DFT results

[HSE06] ZrZnSn2 [P4/mmm, No. 123], at the lattice parameters of ZrZnAl2 (remark: without LO-TO splitting): highest Γ-point phonon frequency = 275 cm-1
[PBEsol] Ta2Hf5 [I4/mmm, No. 139] (remark: without LO-TO splitting): highest Γ-point phonon frequency = 160 cm-1
[HSE06] Au5Sn [R32, No. 155], at 15 GPa (remark: without LO-TO splitting): highest Γ-point phonon frequency = 169 cm-1
[SevenNet-0 (machine-learned potential)] V2CSn [R-3m] (remark: without LO-TO splitting): highest Γ-point phonon frequency = 518 cm-1
[r²SCAN] LaCr2Si2C [P4/mmm, No. 123] (remark: without LO-TO splitting): highest Γ-point phonon frequency = 501 cm-1
[HSE06] SrPbSO6 [P312, No. 149], at the lattice parameters of CaPbSO6 (remark: without LO-TO splitting): highest Γ-point phonon frequency = 793 cm-1
[PBEsol] Sr4As2ClBr [P2/m] (remark: without LO-TO splitting): highest Γ-point phonon frequency = 175 cm-1
[HSE06] orthorhombic Ag3Sn, +1.5% strain along the [010] axis, no transverse cell relaxation (remark: without LO-TO splitting): highest Γ-point phonon frequency = 151 cm-1
[HSE06] AuBi3O6 [P2/m, No. 10] (remark: without LO-TO splitting): highest Γ-point phonon frequency = 628 cm-1
[MACE-MPA-0 (machine-learned potential)] rock salt TaO (remark: without LO-TO splitting): highest Γ-point phonon frequency = 313 cm-1
[r²SCAN+D3(BJ)] ordered W0.5Mo0.5S2 [P-6m2, No. 187], under uniaxial strain of -1% in the [11-20] direction (remark: without LO-TO splitting): highest Γ-point phonon frequency = 476 cm-1
[PET-OMat-S (machine-learned potential)] Ti4MoIr3 [I4/mmm] (remark: without LO-TO splitting): highest Γ-point phonon frequency = 340 cm-1
[HSE06] TiNbAl4 [F-43m, No. 216], at the lattice parameters of LuNbAl4 (remark: without LO-TO splitting): highest Γ-point phonon frequency = 491 cm-1
[PET-MAD-S 1.6 (machine-learned potential)] HfPdZn4 [P4/mmm, No. 123] (remark: without LO-TO splitting): highest Γ-point phonon frequency = 188 cm-1
[PBEsol] CaCrMnP2 [I-4m2, No. 119], ε_biax = +3% in the (100) plane, all other strains zero (remark: without LO-TO splitting): highest Γ-point phonon frequency = 399 cm-1
[r²SCAN] MgMn3STe3 [Amm2, No. 38] (remark: not the ground state; without LO-TO splitting): highest Γ-point phonon frequency = 279 cm-1
[r²SCAN] LaMgSi [I4_1md, No. 109] (remark: without LO-TO splitting): highest Γ-point phonon frequency = 369 cm-1
[PBEsol] GaAl3PBi3 [Cm, No. 8] (remark: without LO-TO splitting): highest Γ-point phonon frequency = 395 cm-1
[r²SCAN] ordered MgSi0.5Ge0.5P2 [I-4, No. 82] (remark: without LO-TO splitting): highest Γ-point phonon frequency = 470 cm-1
[PET-OMat-S (machine-learned potential)] MoTi2Al [Fm-3m, No. 225], at the lattice parameters of MoMn2Al (remark: without LO-TO splitting): highest Γ-point phonon frequency = 445 cm-1
[r²SCAN] MnGaGe [P4/nmm, No. 129], ε_biax = -3.6% in the (100) plane, all other strains zero (remark: without LO-TO splitting): highest Γ-point phonon frequency = 290 cm-1
[PET-MAD-S 1.6+D3(BJ) (machine-learned potential)] TiSnPtS6 [R3, No. 146], at 2 GPa (remark: without LO-TO splitting): highest Γ-point phonon frequency = 345 cm-1
[PBEsol] CaAu2Sn2 [P2_1/m, No. 11] (remark: without LO-TO splitting): highest Γ-point phonon frequency = 174 cm-1
[SevenNet-0 (machine-learned potential)] Nb4ZnAlC2 [P-6m2] (remark: without LO-TO splitting): highest Γ-point phonon frequency = 613 cm-1